Calculated properties

crystal  symmetry  method  interband ε_2 averaged over 800–2500 nm
Ru2Pt  I4/mmm  r2SCAN meta-GGA  91
AlZrHf2N  Cmcm  r2SCAN meta-GGA  20